Computed values

[DFT (PBEsol)] CoCu (space group #10), (001) face, 6.1 Å slab: surface energy = 2.05 J m⁻²
[PET-MAD-S 1.6 (machine-learned potential)] SnPbSTe (space group #8), (010) face, 6.6 Å slab: surface energy = 0.41 J m⁻²
[DFT (PBEsol)] Mn2Co (space group #69), (001) face, 18.0 Å slab: surface energy = 3.28 J m⁻²
[DFT (r2SCAN)] alpha-cristobalite SiO2 (space group P43212), (001) surface, 8.6 Å film (remark: doubtful: it includes the strain energy of another functional's geometry): surface energy = 2.26 J m⁻²; vs measured: SiO2 (phase not stated): mean surface energy 0.287 J/m²
[DFT (PBEsol)] AgAl (space group #187), (11-20) face, 8.8 Å slab: surface energy = 1.09 J m⁻²
[DFT (PBEsol)] Fe2Ni (space group #164), (10-10) face, 14.0 Å slab (remark: doubtful: it includes the strain energy of another functional's geometry): surface energy = 2.50 J m⁻²
[PET-OMat-S (machine-learned potential)] rock-salt MgO, (001) face, 17.0 Å slab: surface energy = 0.88 J m⁻²; vs measured: surface energy 1.2 J/m² ((001) face, extrapolated to 0 K, cleavage or contact angle)
[DFT (r2SCAN)] Mo3InSe3 (space group #176), (0001) face, 11.1 Å slab (remark: doubtful: it includes the strain energy of another functional's geometry): surface energy = 0.92 J m⁻²
[DFT (PBE)] CoNiGeSi (space group Pmm2), (110) surface, 6.8 Å film: surface energy = 0.99 J m⁻²
[DFT (PBE)] ScPdZnAl (space group F-43m), (110) surface, 9.0 Å film: surface energy = 1.20 J m⁻²
[MACE-MPA-0 (machine-learned potential)] PdNi5 (space group C2/m), (100) surface, 11.3 Å film: surface energy = 2.50 J m⁻²
[DFT (LDA)] IrCoSi2 (space group P21), (001) surface, 18.5 Å film (remark: doubtful: it includes the strain energy of another functional's geometry): surface energy = 2.10 J m⁻²